r2SCAN gives Rh5Ca2SiB2 in P4/mbm, no. 127 a volume of 13.4 Å³/atom.
r2SCAN gives La3Zn3Al in C2/m a second-order elastic constant C11 of 82.0 GPa, a second-order elastic constant C12 of 39.6 GPa, a second-order elastic constant C13 of 26.6 GPa, a second-order elastic constant C22 of 87.0 GPa, a second-order elastic constant C23 of 21.9 GPa and a second-order elastic constant C33 of 86.9 GPa.
r2SCAN gives U2LaNa3S6 in C2/m, no. 12 a net spin moment of 0.50 μ_B/atom.
r²SCAN+U predicts that Ac2CdMnO6 in C2/m has an effective mass of electrons at an angle of 5° to the crystallographic a axis of 0.94 m_e, an electron mass 5° off the ab-plane normal of 1.1 m_e and an electron effective mass me* along the b direction of 1.1 m_e.
r²SCAN+U shifted to the HSE06 gap gives MoVLiO4Cl in P21/m, no. 11 a refractive index in the long-wavelength limit of 2.19, a high-frequency dielectric constant ε∞ of 4.81, a RI at 589 nm of 2.92, a birefringence Δn at long wavelengths of 0.319, a Δn(589 nm) of 1.313 and a photon energy at which the direct absorption coefficient reaches 1 μm⁻¹ of 1.99 eV.
r²SCAN+rVV10 gives Sb-121 Moessbauer spectrometry of In2AgSbTe2 in I-4m2, no. 119 a Sb isomer shift relative to InSb of 0.44 mm/s, a Sb Mössbauer quadrupole coupling constant e²qQ of -0.45 mm/s, an electric field gradient (EFG) Vzz at antimony nuclei of 1.03 ×10²¹ V/m² and an EFG asymmetry parameter η at the Sb site of 0.00.
r2SCAN gives C14H20Br3IN2 in C2/c, no. 15 a r2SCAN band gap without spin-orbit coupling of 2.75 eV.
r²SCAN+rVV10 predicts that Ba(C2H2O4)(C2O4)·2H2O in C2/c has an average Bader volume per Ba atom of 23.2 Å³, an average Bader volume per H atom of 1.7 Å³, an average Bader volume per C atom of 4.7 Å³ and an average Bader volume per O atom of 15.6 Å³.